Computed values

compound & case & theory & remark & result \\
\hline
adsorbate-free amorphous HfO2 & reaction Ru(tmm)(CO)3 → Ru(tmm)(CO)2* + CO (Ru(tmm)(CO)3 = tricarbonyl(trimethylenemethane)ruthenium), surface cell area 1.19 nm², p = 10 Pa & transition-state theory on optB88-vdW//r²SCAN+rVV10 & r2SCAN+rVV10 missed its lab check on sticking probabilities; one patch of a glass that a learned potential made; the adsorbed molecule has a nearly broken bond & log10 of the net rate per site in s⁻¹, ignoring competing reactions (150 °C) -3.1; log10 of the net rate per site in s⁻¹, ignoring competing reactions (250 °C) -2.7; log10 of the net rate per site in s⁻¹, ignoring competing reactions (350 °C) -2.4; log10 of the net rate per site in s⁻¹, ignoring competing reactions (450 °C) -2.2 \\
methyl-terminated amorphous SiO2 with residual OH (2.8 Si-CH3 and 1.4 OH per nm²), a model of SiOCH & reaction CCTBA → Co2(CO)5(C6H10)* + CO (CCTBA = dicobalt hexacarbonyl tert-butylacetylene) at a full inhibitor layer of (dimethylamino)trimethylsilane (bound by SiMe3(NMe2) + H* → SiC3H9* + C2H7N; 0.7 per nm²), surface cell area 1.45 nm², p = 10 Pa & transition-state theory on optB88-vdW//r²SCAN+rVV10 & not checked against measurements; its electronic state is in doubt; one patch of a glass that a learned potential made; the slab may have a lower form; with estimated vibrations & log10 of the net rate per site in s⁻¹, ignoring competing reactions (150 °C) -19.1; log10 of the net rate per site in s⁻¹, ignoring competing reactions (250 °C) -16.2; log10 of the net rate per site in s⁻¹, ignoring competing reactions (350 °C) -14.2 \\